Task: estimate the r²SCAN with HSE06 band edges result for a N-site vacancy in Ca1 Ge1 N2 (space group I-42d) (assuming phase equilibrium with the bulk decomposition products) (remark: The perfect crystal gains by a distortion that a defect or a carrier set off in another calculation, so it is probably unstable at 0 K, and these numbers are for the undistorted form).
Answer: formation energy in the +3 charge state with the Fermi level at the valence band maximum -1.13 eV, formation energy in the +2 charge state with the Fermi level at the valence band maximum -0.72 eV, formation energy in the +1 charge state with the Fermi level at the valence band maximum -0.27 eV, formation energy in the 0 charge state with the Fermi level at the valence band maximum 2.04 eV, formation energy in the -1 charge state with the Fermi level at the valence band maximum 4.48 eV and formation energy in the -2 charge state with the Fermi level at the valence band maximum 8.64 eV

Task: estimate the r²SCAN with HSE06 band edges result for a Si-site vacancy in Ag1 Cd1 Cu1 Se4 Si1 (space group I-4) (remark: further charges may be stable).
Answer: zero-phonon line for electron capture in charge state +2 0.91 eV, E_rel (e⁻ capture at q = +2) 0.31 eV, average phonon energy ⟨ħω⟩ for electron trapping at a defect of charge +2 17 meV, lower bound on the HR factor for electron capture at charge +2 17.9, classical electron capture barrier ΔE_b (initial charge +2) 0.30 eV and vertical emission energy for radiative electron capture by the +2 state 0.61 eV

Task: estimate the r²SCAN with HSE06 band edges result for an O-site vacancy in Mg2 O3 Zn1 (space group Cmc21) (on the 4a site, fractional coordinates 0, 0.33, 0.89) (remark: further charges may be stable).
Answer: trap level E_t − E_v (+/2+) 2.00 eV, trap depth E_c − E_t (+/2+) 2.29 eV, trap level E_t − E_v (0/+) 2.27 eV and donor ionization energy (0/+) 2.03 eV

Task: estimate the r²SCAN+rVV10 with HSE06 band edges result for Mn on the Cd site in Cd3 Cl8 Hg1 (space group R-3m) (remark: Its formation energy is below zero at every Fermi level, so either the crystal takes up this defect in bulk, or a competing phase that would limit it isn't listed).
Answer: trap level E_t − E_v (2-/0) 3.58 eV and trap depth E_c − E_t (2-/0) 0.20 eV

Q: What does r²SCAN with HSE06 band edges give for Mg on the Li site in Li2 O7 W2 (space group P-1) (atomic position 2i: 0.14, 0.5, 0.77) (remark: further charges may be stable)?
A: The ZPL energy for hole capture by the 0 charge state is 3.71 eV, the structural relaxation energy after a defect of charge 0 captures a hole is 1.06 eV, the mean energy of the phonons coupled to hole capture by a centre of charge 0 is 77 meV, the classical NMP hole-capture barrier (initial charge state 0) is 1.66 eV, the peak photon energy emitted if hole capture by the 0 charge state is radiative is 2.65 eV and the photoluminescence linewidth at 300 K for recombination of a valence-band hole with the defect in charge state 0 is 0.71 eV.

Q: What does r²SCAN with HSE06 band edges give for a Si-on-N antisite in alpha-Si3N4 (2a site at x = 0, y = 0, z = 0.29, growth conditions giving the lowest defect formation energy) (remark: further charges may be stable)?
A: The formation energy with the Fermi level at midgap is 5.27 eV.

Q: What does r²SCAN+rVV10 with HSE06 band edges give for a Bi-site vacancy in Bi1 Ca2 F1 (space group P21/c)?
A: The zero-phonon line for electron capture in charge state +2 is 1.12 eV, the E_rel (e⁻ capture at q = +2) is 0.35 eV, the average phonon energy ⟨ħω⟩ for electron trapping at a defect of charge +2 is 26 meV, the lower bound on the HR factor for electron capture at charge +2 is 13.6, the classical electron capture barrier ΔE_b (initial charge +2) is 0.43 eV and the vertical emission energy for radiative electron capture by the +2 state is 0.77 eV.

Q: What does r²SCAN with HSE06 band edges give for vanadium on the Zn site in Ca1 O1 S1 Zn1 (space group P63mc) (remark: further charges may be stable)?
A: The number of unpaired spins in charge state +3 is 0.00, the number of unpaired spins in charge state +2 is 1, the number of unpaired spins in charge state +1 is 2, the number of unpaired spins in charge state 0 is 3 and the number of unpaired spins in charge state -2 is 3.

Q: What does DD-RSH-CAM give for a native O interstitial in O14 P5 Sb1 (space group Pnma)?
A: The trap level E_t − E_v (2-/2+) is 2.62 eV and the trap depth E_c − E_t (2-/2+) is 5.68 eV.

Task: estimate the r²SCAN with HSE06 band edges result for Mg on the La site in La1 O1 P1 Zn1 (space group P4/nmm) (defect formation energy minimized over growth conditions).
Answer: formation energy with the Fermi level at midgap 1.41 eV

Q: What does r²SCAN with HSE06 band edges give for a native Se interstitial in Be1 Hg1 Se2 (space group I-42d)?
A: The zero-phonon line for electron capture in charge state +1 is 1.20 eV, the E_rel (e⁻ capture at q = +1) is 0.48 eV, the average phonon energy ⟨ħω⟩ for electron trapping at a defect of charge +1 is 24 meV, the classical electron capture barrier ΔE_b (initial charge +1) is 0.27 eV, the vertical emission energy for radiative electron capture by the +1 state is 0.72 eV and the full width at half maximum of the emission band at 300 K for electron capture at charge +1 is 0.38 eV.

Q: What does r²SCAN+rVV10 give for a neutral C-site vacancy in C4H8N2O3 (space group P21/c) (lattice site 4e, (x, y, z) = (0.26, 0.66, 0.47), at the C-rich chemical potential)?
A: The formation energy before geometry optimization is 8.70 eV and the change in net magnetic moment is 0.0 Bohr magnetons.

Task: estimate the r²SCAN+rVV10 with HSE06 band edges result for C on the As site in As2 B1 K3 (space group C2/c) (remark: further charges may be stable).
Answer: full width at half maximum of the emission band at 300 K for electron capture at charge 0 0.36 eV

Task: estimate the DD-RSH-CAM result for N on the Te site in Rb2 Sc1 Te4 Y1 (space group P2/m) (Wyckoff site 2m, x = 0.24, y = 0, z = 0.7) (remark: further charges may be stable).
Answer: trap level E_t − E_v (-/+) 0.13 eV and trap depth E_c − E_t (-/+) 2.06 eV

Task: estimate the DFT-r2SCAN result for dilute B on the C site in C2 Si1 V5 (space group I4/mcm) (remark: with a chemical potential of -1.24 eV for the replaced atom).
Answer: solution enthalpy referenced to the pure solute element -1.89 eV

Q: What does DFT-r2SCAN give for the (001) surface of Sr2MgWO6 (space group I4/m) (ending in Sr2O2 over MgWO4, from the bulk band edges)?
A: The electron affinity is 1.3 eV.

Q: What does DFT-r2SCAN give for the (100) Cu1 In1 O3 S1 Sr2 surface (space group P4/nmm) (terminated by Cu1 In1 O3 S1 Sr2 over Cu1 In1 O3 S1 Sr2)?
A: The outward shift δz of outer Cu atoms with respect to mid-slab is -0.58 angstrom, the outward shift δz of outer In atoms with respect to mid-slab is 0.04 angstrom and the outward shift δz of outer S atoms with respect to mid-slab is -0.01 angstrom.

Q: What does DFT-r2SCAN give for the (101) Gd1 Na1 O2 surface (space group I41/amd) (terminated by Na over O)?
A: The surface energy is 0.8 J/m².

Q: What does DFT-r2SCAN give for a C–Sn defect pair (C_{P}–Sn_{In}) in In1 P1?
A: The E_b (positive = bound) for (C_{P}-Sn_{In})^× from C_{P}′ + Sn_{In}^• is 0.47 eV.

Q: What does r²SCAN+rVV10 give for Bi2 Sr2 Te5 (space group P-3m1)?
A: The E_vac − E_CBM (monolayer) is 4.43 eV, the monolayer thickness t (top to bottom atomic plane) is 15.30 angstrom, the lattice strain on going from bulk to free-standing monolayer is -0.4 %, the centre-to-centre layer separation in the crystal is 18.15 angstrom and the shortest interatomic distance between layers is 3.91 angstrom.

Q: What does DD-RSH-CAM give for O on As's site in wurtzite GaAs (space group P63mc)?
A: The trap level E_t − E_v (-/+) is 1.05 eV and the trap depth E_c − E_t (-/+) is 0.48 eV.

Q: What does DFT-r2SCAN give for the (110) zircon-type TmVO4 surface (terminated by 2 O over TmV, from the bulk band edges) (remark: 4f levels left out)?
A: The ionisation energy is 8.3 eV.

Task: estimate the DFT-r2SCAN result for the (100) surface of V2C (space group Pnma) (ending in V over C).
Answer: scalar surface stress ½ Tr f (positive if tensile) 1.9 N/m

Task: estimate the DFT-r2SCAN result for the (011) surface of LiYSiO4 (space group P21/c) (ending in Li over O, from the bulk band edges).
Answer: electron affinity 0.2 eV

Task: estimate the DFT-HSE06 result for F on O's site in InVO4 (space group Cmcm) (site 8f at 0 0.25 0.05).
Answer: trap level E_t − E_v (0/+) 2.80 eV, donor ionization energy (0/+) 1.91 eV, acceptor ionization energy (-/0) 4.61 eV and trap depth E_c − E_t (-/0) 0.11 eV

Task: estimate the DFT-r2SCAN result for the (001) Li1 O9 P3 Sr1 surface (space group P-1) (terminated by O over O and Sr, from the bulk band edges).
Answer: ionisation energy 8.2 eV

Task: estimate the r²SCAN+rVV10 with HSE06 band edges result for Br on the Se site in Bi1 Se3 Si1 (space group R-3).
Answer: trap level E_t − E_v (-/+) 0.83 eV and trap depth E_c − E_t (-/+) 0.47 eV

Task: estimate the DFT-r2SCAN result for an isolated Ru solute atom in L12 Mn3Ge (remark: it replaces Mn; with a chemical potential of -0.05 eV for the replaced atom).
Answer: solution enthalpy referenced to the pure solute element -0.41 eV

Task: estimate the r²SCAN+rVV10 result for the (112) In2 P1 Sb1 surface (space group P-4m2) (terminated by In over SbP).
Answer: scalar surface stress ½ Tr f (positive if tensile) 0.6 N/m

Task: estimate the r²SCAN+rVV10 with HSE06 band edges result for N on the S site in B1 BaS (remark: further charges may be stable).
Answer: number of unpaired spins in charge state +2 1, number of unpaired spins in charge state 0 1 and number of unpaired spins in charge state -1 0.00

Q: What does r²SCAN+rVV10 with HSE06 band edges give for a N-site vacancy in C12H16CaK2N12O16 (space group C2/m) (4g site at (0, 0.15, 0)) (remark: further charges may be stable)?
A: The number of unpaired spins in charge state +1 is 0.00, the number of unpaired spins in charge state 0 is 1 and the number of unpaired spins in charge state -1 is 0.00.

Q: What does DFT-HSE06 give for Si on the Ga site in Ga4 La1 Na1 S8 (space group Fddd) (Wyckoff site 32h, x = 0.12, y = 0.26, z = 0.75) (remark: further charges may be stable)?
A: The trap level E_t − E_v (0/+) is 3.13 eV, the donor ionization energy (0/+) is 0.10 eV, the acceptor ionization energy (-/0) is 3.19 eV and the trap depth E_c − E_t (-/0) is 0.03 eV.